4H-silicon carbide [No. 186], complex of a Be atom occupying a Si lattice site and an Al atom occupying a Si lattice site, 4H polytype, charge 0, spin 1/2, on the hexagonal site of Si and the quasi-cubic site of Si, about Cs symmetry, nucleus: C with 1 Be at 1.80 Å and 3 Si at 1.87 to 1.89 Å, 3.16 Å from the atom with the most spin | DD-PBE0 on HSE06 geometries (remark: the ground state is unsure; may be spin-contaminated; rough, as it's sensitive to the k-mesh) | isotropic ¹³C hyperfine coupling a 10.6 MHz | axial ¹³C hyperfine coupling b (A∥ = a + 2b) 2.35 MHz
a bilayer of GaSe-type GaInS2 (S-Ga-In-S from the bottom) on SnSe2 sliding from AbC AccA to AbC BaaB stacking, sites lettered from the bottom, anions in capitals, strained to a common lattice | LDA (remark: not checked against measurements; the LDA lacks long-range dispersion) | interlayer binding energy (in AbC AccA stacking) 9.77 meV/Å²